Within HSE06, VNb2In4PO16 (Imm2) is found to have an avg. distance from P to its 4 NNs of 1.552 Å.
Be2Si2As3P (Pm) was studied in r2SCAN, where its avg. distance from P to its 4 NNs equals 2.185 Å and its avg. distance from As to its 4 NNs equals 2.334 Å.